{"formula": "Hf2Zr6C7", "sg": "P4332", "xc": "r²SCAN", "shear modulus G [GPa]": 157, "Young's modulus of elasticity [GPa]": 375}
{"formula": "Na3Ga3SiSe8", "sg": "P4/nbm, no. 125", "xc": "r²SCAN", "B0 [GPa]": 24}
{"formula": "Nb7V8AsO32", "sg": "P1, no. 1", "xc": "r2SCAN+U", "remark": "the magnetic order is undecided", "magnetic moment per atom [μ_B/atom]": 0.08}
{"formula": "NiZn2", "sg": "P-3, no. 147", "xc": "r²SCAN", "computed Eg [eV]": 0.00}